Simulation summary

crystal; space group; functional; shear modulus (Hill average) [GPa]; Young's modulus (Hill average) [GPa]; highest zone-centre vibration of the computed cell [cm⁻¹]; energy of mixing from Ca3Ag2Zn and Sr3Ag2Zn in the Cmmm structure [meV/atom]; Poisson's ratio (Hill average); longitudinal speed of sound in a polycrystal [km/s]
intermetallic Sr5CaAg4Zn2; C2/m, no. 12; PET-OMAD-S (machine-learned potential); 17.44; 44.09; 158.5; 6.872; 0.264; 3.225